Simulation summary

formula & space group & method & remark & ΔH$_{mix}$ relative to SeO$_2$ (P42/mbc) and TeO$_2$ (P42/mbc) [meV per atom] \\
\hline
TeSe$_3$O$_8$ & Ama2 & PBEsol+D3(BJ) & doubtful: it includes the strain energy of another functional's geometry & 2.224 \\